At the HSE06 hybrid DFT level, MgLaNi2As2 in P-3m1 shows a computed band gap E_g of 0.00 eV.
According to r2SCAN+rVV10, neutral Hᵢ in Mg₃MoO₆ in R-3, No. 148 (40-atom supercell, referenced to the pure elements) (remark: doubtful: it includes the strain energy of another functional's geometry) has a formation energy E_f of 0.29 eV.